Fe2Co2Sn (R-3m); r2SCAN meta-GGA; DOS near E_F (about ±0.2 eV) 0.518 states/eV per atom; spin polarization near the Fermi level -42.95 %; Hill shear modulus 74.92 GPa; Young's modulus (Voigt–Reuss–Hill average) 193.6 GPa; elastic stiffness constant C11 284.8 GPa; elastic stiffness constant C12 96.67 GPa
tetragonal ordered HfCuGe0.5Si0.5As (P-4m2); DFT (PBEsol) (remark: without LO-TO splitting); highest-frequency Γ mode without LO–TO splitting 297 cm^-1